## Ca4Sn8Bi5Sb3 (Cm)
PBEsol results
density: 7.492 g/cm³
mean distance to the nearest neighbour: 3.237 Å
β of the conventional cell: 100.5 °
mean distance from Bi to its 12 nearest neighbours: 3.491 Å
mean distance from Sb to its 12 nearest neighbours: 3.445 Å